Calculations on a surface Hf atom (bonded to 6 O, and to Cl of the adsorbate; 1.5 Å below the adsorbate-free surface's top heavy atom; one of 2 alike) beside reacted SiMeCl3 (split into CH3Cl2Si (on Hf and O) and Cl (on Hf)) on hydroxylated monoclinic HfO2(-111), with 2.3 terminal OH and 2.3 bridging OH per nm² (coverage 0.76 per nm²) with HSE06 ΔSCF on r2SCAN+rVV10 geometries (remark: its lab check passed, but had no case like this; its calibration, in a metal, may not carry over; other products may be lower; less sure for a transition metal in a compound) yield an EB(Hf 4f7/2) (adsorbate-free surface E_vac = 0, calibrated to one experimental line) of 21.40 eV.